DFT results

HfN₄Nb₂V (P3m1, No. 156)
functional: r2SCAN+SOC
DOS near EF (about ±0.2 eV): 0.233 states/eV per atom

CuNb₃Ru₄ (I4/mmm, No. 139), -3.6% isotropic strain within the (001) plane
functional: WC
calculated band gap Eg: 0.00 eV

CdCu₂S₄Ti (I4̄2m, No. 121)
functional: DFT (LDA)
remark: doubtful
directional harmonic mean hole mass ⟨1/mh*⟩⁻¹: 1.063 m0

Cs₂I₄InNa (P2/m, No. 10)
functional: SevenNet-l3i5 (machine-learned potential)
ΔEf: -1.30 eV atom⁻¹

CsKMg₄P₄Rb₂ (I4mm, No. 107)
functional: DFT-r2SCAN
ΔEf: -0.79 eV atom⁻¹

Al₂Mn₃Zr (P4/mmm, No. 123)
functional: PBEsol+DMFT
highest long-lived on-site d-electron moment in the paramagnetic (PM) phase: 2.848 Bohr magnetons
instantaneous d-shell moment (maximum over sites): 3.160 Bohr magnetons

Mg3Zn2O5 (I4/mmm)
functional: DFT-PBEsol
calculated band gap Eg: 2.13 eV

RuPt3 (Pm-3m)
functional: BEEF-vdW
DOS near EF (about ±0.2 eV): 1.644 states/eV per atom
average Fermi velocity: 3.127 10⁵ m/s

Mg₂N₃P (Cmc2₁, No. 36), under uniaxial strain of +1% in the [001] direction, other dimensions fixed
functional: DFT-r2SCAN
mean nearest-neighbour distance: 1.783 Å
shortest P–neighbor distance in the first coordination shell: 1.619 Å
maximum distance from P to its first-shell neighbors: 1.702 Å

Cd₂MgSTe₂ (Cm, No. 8)
functional: PET-OMAD-S (machine-learned potential)
K0: 43 GPa

CoCrFePb (F4̄3m, No. 216)
functional: DFT-r2SCAN
remark: doubtful: the cells may be in different spin or electronic states, so their differences needn't come from the stated change
DOS near EF (about ±0.2 eV): 1.274 states/eV per atom
average Fermi velocity: 1.722 10⁵ m/s
spin polarization near the Fermi level: -37.58 %
largest single-site spin moment (m_max): 2.261 Bohr magnetons

AgCu₂PSe₄ (I4̄2m, No. 121)
functional: PET-MAD-S 1.6 (machine-learned potential)
shear modulus (VRH average): 20.95 GPa
aggregate Young's modulus Y (VRH): 56.36 GPa
elastic constant C11: 83.44 GPa
elastic constant C12: 55.57 GPa
elastic constant C13: 50.40 GPa
elastic constant C33: 70.96 GPa

Be₂P₂Sr (P3̄m1, No. 164)
functional: DFT-r2SCAN
ΔEf: -0.79 eV atom⁻¹

half-Heusler BiCoZr, uniaxial [110] strain of +1%
functional: DFT-HSE06
calculated band gap Eg: 1.26 eV

lithium aluminum tetrafluoride (Cmmm, No. 65)
functional: PET-MAD-S 1.6 (machine-learned potential)
directionally averaged lattice thermal conductivity κL at 300 K: 9.891 W/m·K
isotopically pure lattice thermal conductivity κ_pure at 300 K, averaged over x, y and z: 9.923 W/m·K

CaCl₆MgTl₂ (R3̄, No. 148)
functional: DSH
calculated band gap Eg: 6.52 eV